Calculated properties

According to EAM (force field), Ag5Al (P4/mmm) (P = 1.5 GPa) (remark: without LO-TO splitting) has a highest zone-center phonon frequency of 253 cm-1.

According to r2SCAN+SOC, ordered Ga0.8Al0.2Sb0.8As0.2 (Imm2) (remark: doubtful) has a mean electron effective mass of 0.15 m_e.

At the r²SCAN level, LaNi3Cu2 (Cmmm) shows a formation energy of -0.2 eV/atom. Experimentally, LaNi3Cu2 (P6/mmm) has a formation enthalpy of -128.3 kJ/mol, or -0.2216 eV/atom (298 K).

At the r²SCAN level, MgSc2HfO6 (R3) shows a density of 5.575 g/cm³, a mean distance to the nearest neighbour of 2.048 Å, a lattice constant a of 5.311 Å, a lattice constant c of 14.22 Å and a mean distance from the Hf site to its 6 nearest neighbours of 2.095 Å.

According to PBEsol, Ti2NbCN2 (Imm2) has a density of states within about 0.2 eV of the Fermi level of 0.365 states/eV per atom, a shear modulus (Hill average) of 199.1 GPa, a Young's modulus (Hill average) of 488.9 GPa, a Drude plasma energy (mean over directions) of 6.664 eV, a resistivity times mean free path, ρλ (mean over directions) of 7.952 10⁻¹⁶ Ω m² and a Poisson's ratio (Hill average) of 0.228.

According to PBEsol+D3(BJ), ordered Mg0.2Cd0.8S0.4Te0.6 (R3m) has a volume of 29 Å³/atom.

At the HSE06 level, CaRh2TlPb (I4mm) (P = 5 GPa) shows a volume of 22 Å³/atom.

At the r²SCAN level, ordered In0.5Al0.5P0.25Sb0.75 (P-4m2) shows a lattice constant a of 4.387 Å, a lattice constant c of 12.41 Å, a density of 4.726 g/cm³ and a mean distance to the nearest neighbour of 2.646 Å.

At the vdW-DF3-opt1 level, Ca2PtGaN (P4/mmm) shows a density of states within about 0.2 eV of the Fermi level of 0.671 states/eV per atom.

According to r²SCAN, ordered In0.25Ga0.5Al0.25Sb (I-4) has a transverse speed of sound in a polycrystal of 2.418 km/s and an elastic Debye temperature of 255.9 K.

At the PBEsol level, Co2VSi3 (P-4m2) shows a bulk modulus of 198 GPa.

According to PBEsol, La2AuAg3 (Pmm2) (P = 4 GPa) (remark: without LO-TO splitting) has a highest zone-center phonon frequency of 175 cm-1.